Computed values

According to r2SCAN+U, WCrSr₂O₆ [I4/m] has a heat of formation of -2.72 eV atom⁻¹. At the DFT-r2SCAN level, LuSiO₂N [P2₁] shows a mean atomic volume of 11.9 Å³/atom.